Compound; Symmetry; System; Method; Work function [eV]; expt.
NbV2Si6; C222; (001) surface, 6.4 Å film; GGA-PBE; 4.20; -
(100)-oriented ZrTiSi2 surface; Pmn21; slab thickness = 7.5 Å; DFT-LDA; 3.98; -
MgZnO2; Cmmm; (010) surface, 3.9 Å film; PBE+D3; 4.40; -
(001)-oriented alpha-iron surface; -; slab thickness = 8.5 Å; DFT-LDA; 4.31; work function = 4.4 eV ((001) face, approximate value)
6R-CaSi2; R-3m; (11-20) surface, 5.8 Å film; GGA-PBEsol; 3.66; -
(001)-oriented ThPd surface; Pnma; slab thickness = 5.8 Å; r²SCAN; 2.92; -
nickel monoaluminide; -; (11-20) slab, around 8 Å thick, {110} surface in the parent cubic setting; r²SCAN; 4.33; -
(010)-oriented TiNbO4 surface; Cmmm; slab thickness = 10.1 Å; GGA-PBEsol; 4.19; -
(110)-oriented Fe5Co2Ni3 surface; P2/m; slab thickness = 4.3 Å; GGA-PBEsol; 4.88; -
(110)-oriented molybdenum tetraboride surface; Immm; slab thickness = 12.6 Å; GGA-PBEsol; 5.15; -
(110)-oriented beta′-CuZn surface; -; slab thickness = 8.2 Å; GGA-PBEsol; 4.76; -
(11-20)-oriented HfZrCN surface; R3m; slab thickness = 4.9 Å; GGA-PBEsol; 3.46; -